Q: What does optB88-vdW//r2SCAN+rVV10 give for WF6 adsorbed on amorphous HfO2 with 6.7 OH/nm² (A = 1.19 nm² per cell) (remark: not checked against measurements; includes a rearrangement of the surface; one patch of a glass that a learned potential made)?
A: The molecular adsorption energy, E(surface + molecule) − E(surface) − E(molecule) is -2.18 eV.

Q: What does ωB97M-V//r2SCAN+rVV10 give for MoO2Cl2 adsorbed on a full inhibitor layer of butylphosphonic acid (bound by BuPO3H2 + OH* → PC4H10O3* + H2O; 3.4 per nm²) on amorphous SiO2 with 4.1 OH/nm² (A = 1.45 nm² per cell) (remark: not checked against measurements; includes a rearrangement of the surface; one patch of a glass that a learned potential made; the slab has a lower form)?
A: The molecular adsorption energy, E(surface + molecule) − E(surface) − E(molecule) is -0.94 eV.

Q: What does r2SCAN+rVV10 give for bis(ethylcyclopentadienyl)ruthenium adsorbed on a full inhibitor layer of diethyl disulfide (bound by Et2S2 → 2 C2H5S*; 2.5 per nm²), less one molecule per cell, on Ru (0001), bare (A = 1.57 nm² per cell) (remark: not checked against measurements)?
A: The molecular adsorption energy, E(surface + molecule) − E(surface) − E(molecule) is -1.31 eV.

Task: estimate the HSE06-D3(BJ)//r2SCAN+rVV10 result for MoO2Cl2 adsorbed on a full inhibitor layer of 1,2,4-triazole (bound by triazole + NH2* → C2H2N3* + NH3; 3.4 per nm²) on a-Si3N4 surface bearing 4.3 NH2 groups and 4.3 NH groups per nm² (A = 1.16 nm² per cell) (remark: not checked against measurements; one patch of a glass that a learned potential made; the slab has a lower form).
Answer: molecular adsorption energy, E(surface + molecule) − E(surface) − E(molecule) -1.33 eV

Q: What does r2SCAN+rVV10 give for (1-ethyl-1,4-cyclohexadiene)(ethylbenzene)ruthenium adsorbed on a full inhibitor layer of aniline (bound by aniline → C6H6N* + ½ H2; 4.5 per nm²), less one molecule per cell, on TiN(100) (clean surface) (A = 1.78 nm² per cell) (remark: not checked against measurements; its electronic state is in doubt)?
A: The molecular adsorption energy, E(surface + molecule) − E(surface) − E(molecule) is -0.86 eV.

Task: estimate the optB88-vdW//r2SCAN+rVV10 result for (cyclopentadienyl)tris(dimethylamido)hafnium adsorbed on a full inhibitor layer of butyl(dimethylamino)dimethylsilane (bound by SiMe2(nBu)(NMe2) → SiC8H20N* + ½ H2; 1.3 per nm²), less one molecule per cell, on Cu (111), bare (A = 1.48 nm² per cell) (remark: not checked against measurements).
Answer: molecular adsorption energy, E(surface + molecule) − E(surface) − E(molecule) -1.41 eV

Task: estimate the rev-vdW-DF2//r2SCAN+rVV10 result for tetrakis(dimethylamido)hafnium adsorbed on a full inhibitor layer of 1,2-ethanedithiol (bound by ethanedithiol → C2H4* + 2 S* + H2; 2.0 per nm²), less one molecule per cell, on W (110), bare (A = 1.48 nm² per cell) (remark: not checked against measurements).
Answer: molecular adsorption energy, E(surface + molecule) − E(surface) − E(molecule) -1.22 eV

Task: estimate the ωB97M-V//r2SCAN+rVV10 result for bis(tert-butylimido)bis(dimethylamido)molybdenum adsorbed on a full inhibitor layer of butylphosphonic acid (bound by BuPO3H2 + OH* → PC4H10O3* + H2O; 5.4 per nm²), less one molecule per cell, on amorphous Al2O3 with 7.2 OH per nm² (1.11 nm² cell) (remark: not checked against measurements; crowded by its periodic images; one patch of a glass that a learned potential made; the reference layer relaxed to a lower form; the slab has a lower form).
Answer: molecular adsorption energy, E(surface + molecule) − E(surface) − E(molecule) -1.07 eV